DFT results

Calculations on the reaction [CH3O3S]* + Hf(NMe2)4 → NMe2* + [CH3O3S]Hf(NMe2)3 (Hf(NMe2)4 = tetrakis(dimethylamido)hafnium) at a full inhibitor layer of methanesulfonic acid (bound by MeSO3H + OH* → CH3SO3* + H2O; 3.4 per nm²) on amorphous SiO2 with 4.1 OH/nm² (in-plane cell area 1.45 nm²) with ωB97M-V//r2SCAN+rVV10 (remark: not checked against measurements; an unconfirmed saddle; one patch of a glass that a learned potential made; the slab has a lower form) yield a TS energy relative to separated reactants of -0.43 eV and an activation energy from the adsorbed state of 0.56 eV.